| Compound | Symmetry | System | Method | Remark | Result |
|---|---|---|---|---|---|
| ScHf3N | Pmn2_1 | - | Eliashberg theory (on r2SCAN's linear response, with PBEsol's spin-orbit correction) | - | product of λ and the phonons' mean square energy in r2SCAN, with any correction for spin-orbit coupling 218 meV²; logarithmic mean energy of the phonons that couple in r2SCAN, with any correction for spin-orbit coupling 17.0 meV |
| ordered Sn0.875Ge0.125O2 | Immm | - | r²SCAN | - | density 6.84 g/cm³; energy above competing phases 20 meV/atom; cohesive energy 4.85 eV/atom |
| GeSi8As7 | P2/m | - | r²SCAN | - | formation energy -0.08 eV/atom |
| ordered Hf0.75Ti0.25Ru | Im-3m | - | r²SCAN | - | volume 16.3 Å³/atom |
| Ba3Ta2Nb4Si4O26 | Cm | - | r²SCAN | - | bulk modulus 97 GPa |
| Ag6SnBi | Pmm2 | - | r²SCAN | - | shear modulus 22 GPa; Young's modulus 60 GPa |
| Ba4Pt9Au3 | R-3m | - | r2SCAN, intrinsic part, bands filled at 300 K | - | spin Hall conductivity in r2SCAN 687 ħ/e S/cm; spin Hall conductivity in r2SCAN with the spin along its own flow 1094 ħ/e S/cm |
| Hf4NbRhBi2 | I4/mcm | - | r2SCAN+rVV10 | - | volume 20.9 Å³/atom |
| LiCuRu4O8 | F-43m | - | r²SCAN | - | shear modulus 46 GPa; Young's modulus 127 GPa |
| WBO4 | I41/amd | - | r²SCAN | - | volume 8.8 Å³/atom |
| PdGa2Te4 | I4/m | temperature: 600, bands: hse06, carriers: electrons, doping: 19 | strained cells' stresses (r2SCAN) | - | longitudinal modulus, as AMSET was given it 51 GPa |
| Ba3Zr2O7 | I4/mmm | - | an optimally tuned hybrid (PBE-based, with a spin-orbit correction) | - | calculated excess of the least direct gap over the band gap, by the optimally tuned hybrid 0.13 eV |
| CrFe3Si2 | P-3m1 | - | r²SCAN | - | shear modulus 172 GPa; Young's modulus 422 GPa |
| GeSiB5 (001) surface | C2 | - | r2SCAN+rVV10 | may be polar | surface energy 2.22 J/m2 |
| Cs4TeI2 | I4/mmm | - | DD-r2SCANH with spin-orbit coupling | - | calculated band gap 3.56 eV |
| Li3SrN3 | P1 | - | r²SCAN | - | volume 13.1 Å³/atom |
| magnesium cyanamide | I-42d | - | r2SCAN+rVV10 | - | bulk modulus 254 GPa |
| CsBaVSe4 | Pnma | - | r²SCAN | - | formation energy -1.50 eV/atom |
| Al3VO6 | R3 | - | r2SCAN+U | - | shear modulus 124 GPa; Young's modulus 319 GPa |
| K2SnSi3As6 | C2/c | - | r²SCAN | - | net magnetic moment 0.00 μB/atom |
| ZnIn4Bi2 | I4/mmm | - | r²SCAN | - | net magnetic moment 0.00 μB/atom |
| Sc8O5N | P4/mmm | spin-orbit: if heavy | r²SCAN | - | logarithmic mean energy of the phonons that couple in r2SCAN, with any correction for spin-orbit coupling 28.2 meV; London penetration depth without defects in r2SCAN, with any correction for spin-orbit coupling 62 nm; coherence length without defects in r2SCAN, with any correction for spin-orbit coupling 35 nm; spread of the superconducting gap over the Fermi surface in r2SCAN, with any correction for spin-orbit coupling 34 %; product of λ and the phonons' mean square energy in r2SCAN, with any correction for spin-orbit coupling 782 meV²; thermodynamic critical field at 0 K 117 mT |
| ordered MgSe0.5S0.5 | R-3m | - | r2SCAN+rVV10 | - | formation energy -1.57 eV/atom |
| CoNi2CuSi4 | R-3m | - | GGA-PBEsol | - | volume 12.2 Å³/atom |
| ScInSe2 | R-3m | - | HSE | - | calculated least direct gap 1.39 eV; calculated band gap with spin-orbit coupling 0.39 eV |
| BiFe2SbO6 | R3 | - | r2SCAN+U | - | volume 12.9 Å³/atom |
| In6S7 | P21/m | - | r²SCAN | - | shear modulus 22 GPa; Young's modulus 57 GPa |
| CaNiGa2 | Cmcm | - | r2SCAN+rVV10 | - | width of the hyperbolic range of photon energy 0.00 eV; chroma C* 6; lightness L* 75; redness a* 5; yellowness b* 3; least plasma energy over polarisations 3.89 eV |
| Sc3OsC4 | Immm | - | r2SCAN+rVV10 | - | highest plasma frequency 5.13 eV; ratio of the highest to the middle plasma frequency 1.8 |
| orthorhombic lutetium tungstate | - | - | r2SCANh | - | formation energy -2.82 eV/atom |
| ScAl2C2 | P-3m1 | - | r2SCAN+D4 | - | density 3.54 g/cm³; energy above competing phases 88 meV/atom; states at Fermi level 0.21 per eV per atom |
| aluminum arsenate | I4_1md | temperature: 300, grain: 20 | r²SCAN | - | lattice thermal conductivity in its best direction at 300 K by the Boltzmann equation in r2SCAN 31.23 W/(m K); mean lattice thermal conductivity with one isotope of each element at 300 K by the Boltzmann equation in r2SCAN 27.99 W/(m K); share of the heat-carrying phonons' scattering that is by four-phonon collisions at 300 K by the Boltzmann equation in r2SCAN 2.6 %; free path beyond which half of the heat is carried at 300 K by the Boltzmann equation in r2SCAN 78.2 nm; lattice thermal conductivity along a at 300 K by the Boltzmann equation in r2SCAN 26.33 W/(m K); lattice thermal conductivity along b at 300 K by the Boltzmann equation in r2SCAN 26.33 W/(m K) |